Simulation summary

ωB97X-D3(BJ) predicts that gaseous TaMe2⁺ (triplet, cation of: dimethyltantalum) has a Hirshfeld charge of the tantalum atom of 0.94 e, a charge per CH3 ligand (Hirshfeld) of 0.03 e, a Hirshfeld spin population on the Ta atom of 1.91 and a Hirshfeld ρs per Me ligand of 0.04.

ωB97X-D3(BJ) predicts that gaseous Ta(NtBu)F3⁺ (doublet, cation of: (tert-butylimido)trifluorotantalum) has a Hirshfeld charge of the tantalum atom of 1.15 e, a total Hirshfeld charge of the NC(CH₃)₃ imido fragment of 0.30 e, a charge on each fluorine atom by Hirshfeld partitioning of -0.15 e, a Hirshfeld spin population on the Ta atom of 0.13, a Hirshfeld fragment spin of the tert-butylimide ligand of 0.83 and a Hirshfeld spin population per F atom of 0.01.

ωB97X-D3(BJ) predicts that gaseous TaCl(OEt) (name: chloro(ethoxo)tantalum) (remark: a ground state's spin is unsure) has a Hirshfeld charge of the tantalum atom of 0.31 e, a Hirshfeld charge of the chlorine atom of -0.21 e, a partial charge of the coordinated ethoxy group in the Hirshfeld scheme of -0.10 e, a Hirshfeld spin population on the Ta atom of 1.00, a Hirshfeld spin population on the Cl atom of 0.00 and a Hirshfeld spin population on the ethoxy ligand of 0.00.

ωB97X-D3(BJ) predicts that gaseous TaF5(NCMe) (name: (acetonitrile)pentafluorotantalum) has a Hirshfeld charge of the tantalum atom of 0.88 e, a min. signed Hirshfeld charge on one F atom of -0.24 e, a maximum F partial atomic charge (Hirshfeld) of -0.20 e and a Hirshfeld charge on the acetonitrile ligand of 0.29 e.

ωB97X-D3(BJ) gives gaseous Ta(OH) (name: hydroxotantalum) a Hirshfeld charge of the tantalum atom of 0.09 e, a Hirshfeld charge of the hydroxo ligand of -0.09 e, a Hirshfeld spin population on the Ta atom of 2.00 and a Hirshfeld spin on the coordinated OH group of 0.00.

ωB97X-D3(BJ) predicts that gaseous TaH2F⁻ (quartet, anion of: fluorodihydridotantalum) (remark: a ground state's spin is unsure) has a Hirshfeld charge of the tantalum atom of -0.19 e, a charge on each hydrogen atom by Hirshfeld partitioning of -0.24 e, a Hirshfeld charge of the fluorine atom of -0.32 e, a Hirshfeld spin population on the Ta atom of 2.82, a Hirshfeld spin population per H atom of 0.07 and a Hirshfeld spin population on the F atom of 0.04.

ωB97X-D3(BJ) gives gaseous Ta(CF3)Cl4⁺ (doublet, cation of: tetrachloro(trifluoromethyl)tantalum) a Hirshfeld charge of the tantalum atom of 0.68 e, a Hirshfeld charge on the CF₃ group of 0.15 e, a charge on each chlorine atom by Hirshfeld partitioning of 0.04 e, a Hirshfeld spin population on the Ta atom of 0.08, a CF3 Hirshfeld spin population of 0.81 and a Hirshfeld spin population per Cl atom of 0.03.

ωB97X-D3(BJ) predicts that gaseous TaF4(OiPr)⁻ (doublet, anion of: tetrafluoro(isopropoxo)tantalum) has a Hirshfeld charge of the tantalum atom of 0.61 e, a charge on each fluorine atom by Hirshfeld partitioning of -0.32 e, an OiPr Hirshfeld charge of -0.34 e, a Hirshfeld spin population on the Ta atom of 0.83, a lowest spin population on an individual fluorine atom from Hirshfeld analysis of 0.01 and a maximum Hirshfeld spin population on a single F atom of 0.04.

ωB97X-D3(BJ) gives gaseous Ta(NEt)H3⁻ (doublet, anion of: (ethylimido)trihydridotantalum) a Hirshfeld charge of the tantalum atom of 0.17 e, a Hirshfeld charge on the ethylimido ligand of -0.47 e, a q_min (Hirshfeld, one terminal H on central Ta) of -0.24 e, a maximum Hirshfeld charge q of an individual terminal H on the central Ta atom of -0.23 e, a Hirshfeld spin population on the Ta atom of 0.91 and a Hirshfeld spin population on the ethylimido ligand of 0.00.

ωB97X-D3(BJ) gives gaseous Ta(NEt)H3 (name: (ethylimido)trihydridotantalum) a Hirshfeld charge of the tantalum atom of 0.64 e, a Hirshfeld charge on the ethylimido ligand of -0.19 e and a Hirshfeld charge q per single-atom H ligand on the central Ta of -0.15 e.

ωB97X-D3(BJ) predicts that gaseous TaCl3(OEt)⁺ (singlet, cation of: trichloro(ethoxo)tantalum) has a Hirshfeld charge of the tantalum atom of 0.83 e, a charge on each chlorine atom by Hirshfeld partitioning of 0.01 e and a partial charge of the coordinated ethoxy group in the Hirshfeld scheme of 0.14 e.

ωB97X-D3(BJ) gives gaseous Ta(vinyl)Cl4⁻ (doublet, anion of: tetrachloro(vinyl)tantalum) a Hirshfeld charge of the tantalum atom of 0.44 e, a Hirshfeld charge on the vinyl group of -0.29 e, a min. signed Hirshfeld charge on one Cl atom of -0.34 e, a maximum Cl partial atomic charge (Hirshfeld) of -0.25 e, a Hirshfeld spin population on the Ta atom of 0.75 and a net spin population on the vinyl moiety from Hirshfeld partitioning of 0.09.

ωB97X-D3(BJ) predicts that gaseous Ta(NH2)⁺ (quartet, cation of: amidotantalum) (remark: a ground state's spin is unsure) has a Hirshfeld charge of the tantalum atom of 0.92 e, a Hirshfeld partial charge on the amido ligand of 0.08 e, a Hirshfeld spin population on the Ta atom of 2.97 and a spin population of the amido fragment from Hirshfeld analysis of 0.03.

ωB97X-D3(BJ) predicts that gaseous TaHCl3⁻ (triplet, anion of: trichlorohydridotantalum) has a Hirshfeld charge of the tantalum atom of 0.22 e, a Hirshfeld charge of the hydrogen atom of -0.20 e, a charge on each chlorine atom by Hirshfeld partitioning of -0.34 e, a Hirshfeld spin population on the Ta atom of 1.66, a Hirshfeld spin population on the H atom of 0.04 and a Hirshfeld spin population per Cl atom of 0.10.

ωB97X-D3(BJ) predicts that gaseous TaCl2(OEt) (name: dichloro(ethoxo)tantalum) has a Hirshfeld charge of the tantalum atom of 0.38 e, a charge on each chlorine atom by Hirshfeld partitioning of -0.17 e and a partial charge of the coordinated ethoxy group in the Hirshfeld scheme of -0.05 e.

ωB97X-D3(BJ) predicts that gaseous TaF4(SMe)⁺ (doublet, cation of: tetrafluoro(methanethiolato)tantalum) has a Hirshfeld charge of the tantalum atom of 1.11 e, a charge on each fluorine atom by Hirshfeld partitioning of -0.14 e, a Hirshfeld charge on the methanethiolato ligand of 0.44 e, a Hirshfeld spin population on the Ta atom of 0.03, a Hirshfeld spin population per F atom of 0.01 and a Hirshfeld spin population on the methanethiolato ligand of 0.95.

ωB97X-D3(BJ) gives gaseous Ta(OEt)4 (name: tetraethoxotantalum) a Hirshfeld charge of the tantalum atom of 0.70 e, a least positive Hirshfeld charge on one ethoxo ligand of -0.19 e, a most positive Hirshfeld charge on one ethoxo ligand of -0.17 e, a Hirshfeld spin population on the Ta atom of 0.83 and a Hirshfeld spin population on each ethoxo ligand of 0.04.

ωB97X-D3(BJ) gives gaseous Ta(O)H2 (name: dihydridooxotantalum) a Hirshfeld charge of the tantalum atom of 0.66 e, a Hirshfeld charge of the oxygen atom of -0.37 e, a charge on each hydrogen atom by Hirshfeld partitioning of -0.14 e, a Hirshfeld spin population on the Ta atom of 1.00, a Hirshfeld spin population on the O atom of -0.01 and a Hirshfeld spin population per H atom of 0.01.

ωB97X-D3(BJ) predicts that gaseous TaCl3⁻ (quartet, anion of: tantalum trichloride) (remark: a ground state's spin is unsure) has a Hirshfeld charge of the tantalum atom of 0.07 e, a charge on each chlorine atom by Hirshfeld partitioning of -0.36 e, a Hirshfeld spin population on the Ta atom of 2.66 and a Hirshfeld spin population per Cl atom of 0.11.

ωB97X-D3(BJ) predicts that gaseous TaH4⁺ (singlet, cation of: tantalum tetrahydride) has a Hirshfeld charge of the tantalum atom of 1.16 e and a charge on each hydrogen atom by Hirshfeld partitioning of -0.04 e.

ωB97X-D3(BJ) predicts that gaseous TaCl3(OMe)⁺ (singlet, cation of: trichloro(methoxo)tantalum) has a Hirshfeld charge of the tantalum atom of 0.84 e, a charge on each chlorine atom by Hirshfeld partitioning of 0.01 e and a Hirshfeld charge on the methoxy ligand of 0.12 e.